Formula & Symmetry & System & Theory & Remark & Result \\
\hline
Ta6CN5 & P-31m & - & PET-MAD-S 1.6 (machine-learned potential) & without LO-TO splitting & ω_max(Γ) 694 cm-1 \\
InGa2AuAs4 (indium gallium gold arsenide) & Pmm2 & - & DFT (r2SCAN) & - & density ρ 6.385 g/cc; ⟨d_NN⟩ 2.493 angstrom; lattice parameter along the a axis 4.053 angstrom; b-axis lattice constant 4.061 angstrom; lattice constant c 11.86 angstrom; average nearest-neighbor distance at the 4-coordinate Au site 2.513 angstrom \\
intermetallic TiAuGa & F-43m & - & DFT (PBEsol) & - & Hill-averaged shear modulus G_H 49.60 GPa; polycrystalline Young's modulus (Hill) 132.4 GPa; stiffness matrix element C11 173.8 GPa; stiffness matrix element C12 113.8 GPa; stiffness matrix element C44 69.39 GPa \\
YHf2N3 (yttrium hafnium nitride) & P-3m1 & - & vdW-DF2 & - & formation enthalpy -1.77 eV/atom \\
Pt2Si2S5O & Cm & - & r2SCAN+rVV10 & - & formation enthalpy -0.87 eV/atom \\
AgAuS2 (silver gold sulfide) & C2/m & +1% uniaxial strain along [100] & DFT (LDA) & - & lowest zone-center optical phonon frequency (negative if imaginary) 57.79 cm-1 \\
In4Se3S2 & C2/m & - & DFT (r2SCAN) & - & near-Fermi-level density of states (DOS, window half-width ≈ 0.2 eV) 0.241 states/eV per atom \\
ZnGa2Se4 (zinc gallium selenide) & P-42m & - & r2SCAN50 & - & volume per atom 23.5 A^3/atom \\
BaLaAgS3 (barium lanthanum silver sulfide) & Cmcm & - & DFT (PBEsol) & - & bulk modulus K 50 GPa \\
ordered Hf0.25Ti0.5Zr0.25O2 & Imm2 & - & MACE-MPA-0 (machine-learned potential) & - & volume per atom 11.8 A^3/atom \\
NaSr2AcTe2Se2 & P2/m & +1% uniaxial strain along [010] & DFT (r2SCAN) & without LO-TO splitting & ω_max(Γ) 172 cm-1 \\
CaH4O2Br2 & C2/m & - & DFT (LDA) & - & electron band mass 0.41 mₑ \\
ZrMoSe2Te2 & P-6m2 & - & r2SCAN+rVV10 & without LO-TO splitting & ω_max(Γ) 319 cm-1 \\
CaNiC2 (calcium nickel carbide) & Amm2 & - & hybrid DFT (HSE06) & doubtful & calculated E_gap 0.33 eV \\
Zn3SeTe2 & P63mc & - & DFT (r2SCAN) & - & lattice parameter along the a axis 4.214 angstrom; lattice constant c 20.77 angstrom; density ρ 5.512 g/cc; ⟨d_NN⟩ 2.550 angstrom \\
ordered YSc0.5In0.5N2 & Cmmm & at 7.5 GPa & DFT (PBEsol) & - & calculated E_gap 0.71 eV \\